First-principles data

We ran r²SCAN on tetragonal CaZrBi [No. 129] and found that its theoretical Eg is 0.0 eV. When monoclinic ordered Zr0.2Ti0.8N [No. 12] is calculated with GGA-PBE, the E_f is -1.7 eV atom⁻¹.